Simulation summary

Compound; Symmetry; System; Functional; Remark; Result
NbVC(010) slab; Pnma; 8.9 Å film; vdW-DF3-opt2; -; DOS within ~0.2 eV of E_F 0.593 states/eV per atom
PtPdSe4; C2/m; -; optB86b-vdW; -; DOS within ~0.2 eV of E_F 0.351 states/eV per atom
Ca4Au2Ge(10-11) slab; R-3m; 4.3 Å film; DFT (r2SCAN); -; DOS within ~0.2 eV of E_F 0.936 states/eV per atom
Ru2CoCuAl2; P4/mmm; -; optB86b-vdW; -; DOS within ~0.2 eV of E_F 1.082 states/eV per atom
AlB2-type ScB2(10-11) slab; -; 4.3 Å film; vdW-DF3-opt2; -; DOS within ~0.2 eV of E_F 0.686 states/eV per atom
Sc2MoSi2(100) slab; P4/mbm; 10.0 Å film; MS1; -; DOS within ~0.2 eV of E_F 0.692 states/eV per atom
Mg3Pd2In(110) slab; P4/mmm; 8.7 Å film; DFT (r2SCAN); -; DOS within ~0.2 eV of E_F 0.429 states/eV per atom
ZrIn2; I41/amd; (001) surface, 6.8 Å film; hybrid DFT (HSE06); doubtful; DOS within ~0.2 eV of E_F 0.404 states/eV per atom
ordered Hf0.5Zr0.5Zn2(100) slab; Immm; 8.5 Å film; HISS; -; DOS within ~0.2 eV of E_F 0.678 states/eV per atom
V5Mo2; -; (100) film, about 9 Å thick ({332} on the underlying cubic axes), with Cr for the outermost V; DFT (r2SCAN); -; DOS within ~0.2 eV of E_F 0.922 states/eV per atom
USbS(100) slab; P4/nmm; 8.0 Å film; DFT (PBEsol); -; "DOS within ~0.2 eV of E_F 1.989 states/eV per atom; spin polarisation in the vicinity of the Fermi level 77.28 %; largest local spin magnetic moment μ_spin 1.975 μB"
MgCuAs; P3m1; -; DFT (PBEsol); -; "DOS within ~0.2 eV of E_F 0.113 states/eV per atom; G_H 21.63 GPa; Young's modulus E in the Hill approximation 58.18 GPa; second-order elastic constant C11 144.2 GPa; second-order elastic constant C12 63.98 GPa; second-order elastic constant C13 20.74 GPa"
Zr2TiNi(110) slab; P4mm; 4.4 Å film; DFT (PBEsol); -; DOS within ~0.2 eV of E_F 1.257 states/eV per atom
CaLa4Zn5; P4/mmm; (110) surface, 7.8 Å film; DFT (PBEsol); -; DOS within ~0.2 eV of E_F 0.924 states/eV per atom
LuIrSn; P-62m; -; r²SCAN+SOC; -; DOS within ~0.2 eV of E_F 0.532 states/eV per atom
La3Zn2; I4/mmm; -; r²SCAN+rVV10; -; DOS within ~0.2 eV of E_F 0.954 states/eV per atom
Zr2PdAl3(10-10) slab; P6_3/mmc; 4.6 Å film; HSEsol+SOC; -; DOS within ~0.2 eV of E_F 0.679 states/eV per atom
YCo2Ge2(100) slab; I4/mmm; 7.8 Å film; r²SCAN+rVV10; -; DOS within ~0.2 eV of E_F 0.807 states/eV per atom
V4Fe5Ga(110) slab; P4/mmm; 4.0 Å film; DFT (LDA); doubtful; "DOS within ~0.2 eV of E_F 1.099 states/eV per atom; spin polarisation in the vicinity of the Fermi level -30.78 %; largest local spin magnetic moment μ_spin 0.990 μB"
MoPt2Si2Ge(110) slab; Pmc2_1; 9.8 Å film; DFT (r2SCAN); -; DOS within ~0.2 eV of E_F 0.367 states/eV per atom
Hf3Ti2In; Cmmm; -; DFT (LDA); -; DOS within ~0.2 eV of E_F 1.229 states/eV per atom
Ta2Ge(101) slab; I4/mcm; 6.0 Å film; DFT (PBEsol); -; DOS within ~0.2 eV of E_F 1.001 states/eV per atom
Y2SnC(11-20) slab; P6_3/mmc; 5.4 Å film; hybrid DFT (HSE06); doubtful; DOS within ~0.2 eV of E_F 0.218 states/eV per atom
ScTa4Fe5; P4/mmm; -; HISS; -; "DOS within ~0.2 eV of E_F 0.285 states/eV per atom; spin polarisation in the vicinity of the Fermi level 64.22 %; largest local spin magnetic moment μ_spin 2.112 μB"